First-principles data

Compound & Symmetry & Case & Functional & Result \\
\hline
ordered Mg0.4Zn0.6Te & Cm, no. 8 & Bi_Zn defect (site 3 of 3), 1 in 9 & DFT (PBEsol) & a-axis length 7.767 Å; b 4.426 Å; unit cell dimension c 18.23 Å; average nearest-neighbor distance at the 4-coordinate dopant site 3.051 Å; lattice volume change on a per-atom basis 3.535 % \\
Zr2TiN3 & P-3m1 & - & DFT (PBEsol) & a-axis length 3.148 Å; unit cell dimension c 7.670 Å \\
ordered SnS1.5Se0.5 & Pmc21, no. 26 & - & PBE+D3(BJ) & a-axis length 3.710 Å; b 6.416 Å; unit cell dimension c 11.82 Å; crystallographic density Dx 4.871 g cm⁻³; average nearest-neighbor distance 2.606 Å; average spacing between adjacent layers 5.909 Å \\
Cd2ZnSeSTe & Pmm2, no. 25 & - & DFT (PBE) & a-axis length 4.284 Å; b 4.333 Å; unit cell dimension c 18.33 Å \\